Simulation summary

formula; system; method; remark; core-level N 1s binding energy (from the vacuum level of the adsorbate-free surface, calibrated to one measured line) [eV]; core-level N 1s binding-energy shift (relative to the substrate's own line) [eV]; initial-state part of the N 1s shift (relative to the substrate's own line) [eV]; final-state (screening) part of the N 1s shift (relative to the substrate's own line) [eV]
clean β-Si3N4(10-10) surface; "surface N atom (bonded to 3 Si; 2.0 Å below the adsorbate-free surface's top heavy atom; N-Si 1.73 to 1.77 Å) beside reacted HfCl4 (split into Cl2Hf (on N and Si) and 2 × Cl (on Si)), surface coverage 0.76 nm⁻²"; r2SCAN ΔSCF on r2SCAN+rVV10 geometries; "its lab check passed, but had no case like this; other products may be lower"; 403.57; 0.06; 0.14; -0.08